rubidium mercury tin sulfide (Rb2HgSnS4) (C2) by r2SCAN+rVV10 => mean atomic volume 29.0 Å3/atom
scandium zirconium nitride (Sc5Zr3N8) (R-3m) by r2SCAN => mean atomic volume 11.6 Å3/atom
monoclinic germanium monoarsenide by rev-vdW-DF2 => mean atomic volume 23.7 Å3/atom
Fe-Pt compound Fe4Pt (I4/m) by r2SCAN => mean atomic volume 12.6 Å3/atom